First-principles data

Formula	Functional	Modulus of rigidity (Hill average) [GPa]	Polycrystalline Young's modulus (Hill) [GPa]	Second-order elastic constant C11 [GPa]	Second-order elastic constant C12 [GPa]	Second-order elastic constant C44 [GPa]
zinc-blende cadmium(II) oxide	DFT-PBEsol	15.65	44.77	115.7	102.9	28.04